1. GeSi4 [No. 160], +3% strain along [11-20], no Poisson relaxation: SevenNet-l3i5 (machine-learned potential) E_strained − E_unstrained 8.584 meV/atom, longitudinal stress in uniaxial tension (+) or compression (−) 4.253 GPa